First-principles data

amorphous Ga2O3, O atom (neighbours Ga at 1.87 Å (which has 4 O), Ga at 1.88 Å (4 O), Ga at 1.91 Å (4 O); 2.2 Å from the defect) at an O vacancy holding one H (charge +1; as H on metal; the missing O was bonded to 3 Ga; nearest metals Ga at 2.0 Å, Ga at 2.0 Å, Ga at 2.2 Å, Ga at 3.1 Å and Ga at 3.3 Å) by r²SCAN ΔSCF (remark: not checked against measurements; a learned potential made the glass; without the cell's charged background, about 0.2 eV higher per unit of positive charge) => ΔBE(O 1s) relative to the O mean in the defect-free film 0.85 eV
(101) surface of α-cristobalite SiO₂ with a single-silanol density of 4.9 nm⁻², O atom (in C3H9O2Si; bonded to C and Si; accepting an H bond from O; one of 2 alike) of the adsorbed product of the step O-H* + SiMe(OMe)3 → O-SiMe(OMe)2* + MeOH, at a coverage of 0.61/nm² by HSE06 ΔSCF on r²SCAN+rVV10 geometries (remark: not checked against measurements; the product may have lower forms) => core-level O 1s binding-energy shift (relative to O bonded to C and Si in gaseous SiMe(OMe)3) 0.59 eV
clean bixbyite Y₂O₃(111) surface, O atom (bonded to Mo) of intact adsorbed MoO2Cl2, at a coverage of 0.52/nm² by PBEsol ΔSCF on r²SCAN+rVV10 geometries (remark: not checked against measurements; partly dissociated, with a bond stretched by over 18%; at best metastable, as a reacted form is lower; less sure, as electrons probably drifted into a level that the hole pulls down) => O 1s binding energy minus that of O bonded to Mo in gaseous MoO₂Cl₂ -2.34 eV
HfSiO4 [I41/amd], B on Si's site next to Si on Hf's site, charge -1, atom: O with 1 B at 1.45 Å and 2 Hf at 2.11 to 2.19 Å, 1.4 Å from the defect by PBEsol ΔSCF on r²SCAN geometries (remark: such values missed their lab check) => binding-energy shift of the O 1s photoemission peak from its position in the defect-free material -0.69 eV
0.5 ML O(3-fold hollow)/W(110)-(2×1), O atom (in ClMoO2; bonded to Mo, and to W of the surface; one of 2 alike) of the adsorbed product of the step MoO2Cl2 → MoO2Cl* + Cl*, at a coverage of 0.88/nm² by RPBE ΔSCF on r²SCAN+rVV10 geometries (remark: not checked against measurements; the product may have lower forms) => BE(O 1s) + Φ(adsorbate-free surface) − BE(O 1s, O bonded to Mo in MoO₂Cl₂ gas) -3.29 eV
amorphous In-Ga-Zn oxide (In:Ga:Zn = 4:1:1), O atom (of a hydroxyl; neighbours In at 2.21 Å (which has 6 O), In at 2.25 Å (6 O), In at 2.30 Å (6 O); H at 1.018 Å; 1.02 Å from the defect) at interstitial H (charge +1; as a hydroxyl; nearest metals In at 2.5 Å, In at 2.6 Å, In at 2.6 Å, In at 2.7 Å and Ga at 2.8 Å) by LAK ΔSCF on r²SCAN geometries (remark: a learned potential made the glass; without the cell's charged background, about 0.2 eV higher per unit of positive charge) => ΔBE(O 1s) relative to the O mean in the defect-free film 1.68 eV
amine-functionalized monoclinic HfO₂(001) bearing 3.8 bridging NH₂ and 3.8 bridging OH groups per square nanometer, O atom (bonded to N and 2 Hf of the surface) of reacted atomic O (turned into H2NO (with NH2 from the slab, on Hf)), at a coverage of 0.95/nm² by r²SCAN ΔSCF on r²SCAN+rVV10 geometries (remark: not checked against measurements; the surface is metastable, as it has a lower form; other products may be lower) => O 1s XPS peak shift in binding energy, referenced to O with 2 bonded H neighbours in H₂O vapour -3.59 eV, ΔBE_initial(O 1s) vs. O bonded to 2 H in H₂O(g) -0.05 eV, O 1s core-level shift minus its initial-state part, relative to O bonded to 2 H in gas-phase H₂O -3.54 eV
Al₂O₃ on a 4H-SiC(0001) substrate, O atom (bonded to 3 Al at 1.78 to 1.89 Å; 3.2 Å from the defect's centre; 2.8 Å into the amorphous Al2O3 from the interface at the Si face (0001) of 4H-SiC) at an O vacancy (charge 0; 2.9 Å into the amorphous Al2O3 from the interface at the Si face (0001) of 4H-SiC) in a stack by r²SCAN ΔSCF on HSE06 geometries (remark: atoms' shifts narrowly missed their lab check; one small model of the interface) => change in the same atom's O 1s binding energy on introducing the defect 0.23 eV
HfO2 on Si(001), O atom (bonded to 2 Hf at 1.94 to 1.96 Å with an angle of 136°; 2.5 Å from the defect's centre; 7.0 Å into the amorphous HfO2 from the other interface) at an O vacancy (charge +2; 6.6 Å into the amorphous HfO2 from the interface) in a stack by PBEsol ΔSCF on HSE06 geometries (remark: atoms' shifts narrowly missed their lab check; one small model of the interface) => oxygen 1s binding energy minus its average over the interior of the amorphous HfO₂ lacking the defect -0.39 eV, initial-state contribution to the O 1s core-level shift relative to the mean line position inside defect-free amorphous HfO₂ -0.31 eV, final-state contribution to the O 1s core-level shift relative to the mean line inside defect-free amorphous HfO₂ -0.08 eV
bare zinc-blende ZnS(110), O atom (bonded to S and Zn of the surface; O-surface S 1.51 Å, O-surface Zn 1.96 Å; one of 2 alike) of reacted O3 (split into 3 × O (on S and Zn)), coverage 0.82 per nm² by HSE06 ΔSCF on r²SCAN+rVV10 geometries (remark: not checked against measurements; other products may be lower) => O 1s core-level shift (CLS) from O bonded to O in the free O₃ molecule -5.24 eV
monoclinic HfO2(010) between W(110) electrodes with 5.6 more O per nm², O atom (bonded to 2 W at 2.08 to 2.23 Å, 1 Hf at 2.17 Å and 1 La at 2.79 Å; bonded to the added La; 1.7 Å into the monoclinic HfO2(010) from the electrode's outer plane) at La on Hf's site (2.7 Å into the monoclinic HfO2(010) from the electrode's outer plane) in a stack by PBEsol ΔSCF on r²SCAN geometries (remark: atoms' shifts narrowly missed their lab check; one small model of the interface; includes a wider rearrangement of the stack; atoms move off their sites; the shift's zero is unsure by a few tenths of an eV) => O 1s binding energy shift referenced to the average in defect-free monoclinic HfO₂(010) at 3–5.5 Å from the metal -0.60 eV, initial-state O 1s binding-energy shift with respect to the mean peak position 3–5.5 Å from the metal in monoclinic HfO₂(010) without the defect 0.22 eV, core-hole screening contribution to the O 1s BE shift, referenced to the average over sites 3–5.5 Å from the metal in defect-free m-HfO₂(010) -0.82 eV
amorphous In-Ga oxide (In:Ga = 1:2), O atom (neighbours Ga at 1.78 Å (which has 4 O), In at 2.11 Å (5 O), In at 2.15 Å (6 O); 2.78 Å from the defect) at an O vacancy holding one H (charge +1; as H on metal; the missing O was bonded to 3 Ga; nearest metals Ga at 1.6 Å, Ga at 2.8 Å, Ga at 2.9 Å, In at 3.1 Å and Ga at 3.5 Å) by LAK ΔSCF on r²SCAN geometries (remark: not checked against measurements; a learned potential made the glass; without the cell's charged background, about 0.2 eV higher per unit of positive charge) => ΔBE(O 1s) relative to the O mean in the defect-free film -0.65 eV